Compound & Space group & System & Method & Remark & Magnetic moment per atom [μB/atom] & expt. \\
\hline
SrCr2C2 & I4/mmm & - & optB88-vdW & - & 0.1 & - \\
MnFeSe2 & P-4m2 & on the lattice of MnFeS2 & rVV10 & doubtful & 0.2 & - \\
FeNbF6 & Fm-3m & +1% biaxial strain in the (001) plane, other dimensions held & DFT-PBEsol & - & 0.4 & - \\
NiNa2O2 & #164 & - & DFT-r2SCAN & - & 0.3 & - \\
Cu2SnSiO6 & Pmm2 & on the lattice of Cu2SnGeO6 & HSEsol & - & 0.2 & - \\
VZrSe4 & #12 & - & DFT (LDA) & - & 0.2 & - \\
MgMnC2O6 & #148 & - & rVV10+U+SOC & - & 0.5 & - \\
AlSnMn & #131 & - & v2-sregTM & - & 0.6 & - \\
SnMnF6 & #2 & - & SCAN+rVV10 & not the ground state & 0.6 & - \\
GaMn & #63 & - & PBEsol+SOC & - & 1.4 & - \\
Ni2In-type CoMnGe & - & (10-10)-plane biaxial strain: +2.4% & DFT (LDA) & - & 1.1 & unstrained CoMnGe (Ni2In type, P63/mmc): saturation moment per atom 0.92 μB \\
MnAgCuSiTe4 & #82 & fixed CuAgHgSiTe4 cell & HISS & - & 0.6 & - \\
TiAs & P-6m2 & - & AM05 & - & 0.4 & - \\
MnFeInGa & Pmmm & -1% biaxial strain in the (010) plane & DFT-PBEsol & - & 1.2 & - \\
In2Ni2Co & #156 & - & DFT-PBEsol & - & 0.2 & - \\
Sc2CoIn & Cmmm & - & DFT (LDA) & - & 0.1 & - \\
Co4NiAu & P4/mmm & - & DFT-r2SCAN & - & 1.4 & - \\
SnCo2Mn & #225 & [110], [001] shear strain component = +3.38% & DFT-HSE06 & - & 1.9 & unstrained SnCo2Mn (Fm-3m): saturation moment per atom 1.27 μB \\
Al2PdIr2FeTi2 & #115 & - & r2SCAN-L & - & 0.1 & - \\
RhNiF6 & #148 & (0001)-plane biaxial strain: +2.4% & DFT-HSE06 & - & 0.4 & - \\
CoAuNa2O4 & #8 & - & DFT-r2SCAN & - & 0.0 & - \\
ReTiS3Se & #156 & - & HSE06+D3(BJ) & - & 0.2 & - \\
iron(III) arsenate & #109 & - & HISS & doubtful: the run may have ended in a false, metastable or unconverged electronic or spin state & 0.2 & - \\
MoFe5Ge2 & #115 & - & DFT-HSE06 & - & 1.8 & - \\